crystal, space group, system, method, remark, result
NiAl(110) (clean surface), -, "surface Al atom (bonded to 6 Ni and 2 Al, and to 2 F of the adsorbate; 0.5 Å above the adsorbate-free surface's top heavy atom) beside reacted WF6 (split into F5W (on Al and Ni) and F (on Al)), adsorbed at an areal density of 1.08/nm²", PBEsol ΔSCF on r²SCAN+rVV10 geometries, "its lab check passed, but had no case like this; other products may be lower", Al 2p3/2 BE shift from the substrate signal 1.15 eV
"originally adsorbate-free Si(100) with buckled dimer rows in p(2×2) order, with 0.8 HF nm⁻² added by adsorption", -, cell area 1.18 nm², r²SCAN+rVV10, from a provisional projection, "arithmetic mean of the H-Si ICOHP over added H atoms bonded to 1 Si -6.09 eV; avg. H-Si bond order from ICOBI, added H on 1 Si 0.94"
the reaction cyclo[CH(O)CHCHCHCHCH]* + O* → cyclo[CCHCH(O)CHCHCH]* + OH* on Mo(321), -, -, RPBE//rev-vdW-DF2, not checked against measurements, ΔE of reaction with adsorbates at infinite separation 0.83 eV
wurtzite-type GaN with zinc substituted on 16.7% and zirconium on 16.7% of the cation sites, -, "σ = 0, monodomain, single SQS configuration, Ga32Zn8Zr8N48", r²SCAN+rVV10, this method missed its lab check, "piezoelectric tensor component d33 10.0 pm/V; piezoelectric tensor component d31 -3.9 pm/V; piezoelectric tensor component d15 -3.9 pm/V; effective piezoelectric coefficient d33,f of a clamped film along c 6.62 pm/V"
CNH2* dissociation to CNH* + H* on the NiSi(111) surface exposing both Ni and Si, -, -, harmonic transition-state theory on optB88-vdW//rev-vdW-DF2, the same calculation in rev-vdW-DF2 missed its lab check on barriers, log10(kf/s⁻¹) at 200 °C 6.6; log10(kf/s⁻¹) at 300 °C 7.8; log10(kf/s⁻¹) at 400 °C 8.6; log10 of the backward rate constant in site⁻¹ s⁻¹ at 300 °C and unit coverages 3.5
*CCHCHCHC → *CCHCCHC + *H over Ru(0001), -, -, RPBE//rev-vdW-DF2, -, activation energy (Ea) relative to the adsorbed reactant state 1.28 eV
In9Ni13, C2/m, r2SCAN-optimized geometry with lattice parameters b < c < a, r²SCAN + spin-orbit coupling + Boltzmann transport with a constant relaxation time, the same calculation in r2SCAN missed its lab check on Hall coefficients for a constant mean free path, "ordinary RH at 295 K (low-field limit, directional average, negative if electron-like) -0.658 ×10⁻¹⁰ m³/C"
Ta self-diffusion in bulk bcc Ta, -, -, RPBE, the same calculation in r2SCAN missed its lab check, migration barrier of the Ta vacancy 0.73 eV; migration barrier of the Ta self-interstitial 0.00 eV
low-density a-InGaZnO4 (ρ = 5.53 g/cm³), -, "Ga atom (bonded to 4 O at 1.84 to 1.90 Å), pristine structure from quench run 3", r²SCAN with semicore states, such values missed their lab check; a learned potential made the glass, ⁷¹Ga C_Q -17.5 MHz
the gas-phase dissociative ionization e⁻ + Nb(NtBu)F3 → Nb(NtBu)F2⁺ + F + 2 e⁻, -, -, r²SCAN-D4//ωB97X-D3(BJ), not checked against measurements, minimum energy thermochemically required for the reaction at 0 K 13.78 eV
single gas-phase pair of neutral K and Re atoms, -, "spin-polarized (unrestricted), lowest state found", scalar-relativistic r²SCAN, -, expectation value of S² at a separation of 1.3 Å 2.01; expectation value of S² at a separation of 1.4 Å 2.01; expectation value of S² at a separation of 1.5 Å 1.01; expectation value of S² at a separation of 1.6 Å 1.01; expectation value of S² at a separation of 1.8 Å 1.01; expectation value of S² at a separation of 2 Å 6.06
a-InGaZnO (In:Ga:Zn = 3:1:1), -, "O atom (bonded to 2 In and 1 Ga at 1.87 to 2.41 Å), pristine structure from quench run 3", LAK on r²SCAN geometries, such values missed their lab check; a learned potential made the glass, ¹⁷O quadrupole coupling constant (C_Q) 3.70 MHz
excess oxygen atom in a-W2C, -, "mean over cells, most stable site half filled in equilibrium with ideal triplet O2 gas", PBEsol on rescaled r²SCAN geometries, not checked against measurements; a learned potential made the glass, common logarithm of the gas pressure p (bar) at 25 °C -61.2; common logarithm of the gas pressure p (bar) at 100 °C -46.9; common logarithm of the gas pressure p (bar) at 400 °C -21.7
"low-k OSG hydrolysis in water with H2SO4 assisting (cluster Si(CH3)3-OSiH3, Si-O bond broken)", -, "microsolvated by 3 additional H2O, c(preassociated etchant) = 1 mol/L, associative path", ωB97M-V/SMD//B3LYP-D4, this method missed its lab check, "electronic complexation energy (reactant complex minus separated reactants) -29.9 kJ mol⁻¹; Eel(TS1) − Eel(separated reactants) for Si–O bond formation with H transfer 31.7 kJ mol⁻¹; electronic energy of the intermediate adduct with respect to the isolated reactants 22.4 kJ mol⁻¹; ΔE(TS2, Si–O cleavage + H transfer) vs. separated reactants 24.8 kJ mol⁻¹; electronic energy of the product complex relative to the isolated reactants -20.4 kJ mol⁻¹"
"TiO2:Be,H (rutile, 1 Be_Ti + 2 H_i in 8 f.u.)", -, "lowest-energy configuration found, relaxed to zero stress, space group P1, parent rutile axes with a ≤ b", PBEsol, the same calculation in PBEsol on the r2SCAN+rVV10 structure missed its lab check; the rutile cell is partly reconstructed, high-frequency dielectric constant along a 6.12; clamped-ion permittivity along the b axis 6.12; optical-frequency dielectric constant for E ∥ c 6.73
Si–Ge bond cleavage in Si(GeH3)3-GeH3 (a cluster model of SiGe) by HF in aqueous solution, -, "3 additional explicit water molecules, 1 M etchant, associative mechanism", ωB97M-V/SMD//B3LYP-D4, "this method missed its lab check; rough, as its top isn't a saddle; ωB97M-V's barriers for Ge and SiGe are far above those from measured etch rates", "gas-phase ΔEel part of the activation Gibbs energy at 25 °C 132.0 kJ mol⁻¹; contribution of implicit solvation to the free energy of activation at 25 °C -60.7 kJ mol⁻¹; ΔZPE‡ at 25 °C -0.4 kJ mol⁻¹; ΔH‡_thermal (25 °C, excl. ZPE) 0.3 kJ mol⁻¹; entropic contribution (−TΔS‡) to the Gibbs free energy of activation at 25 °C 52.0 kJ mol⁻¹"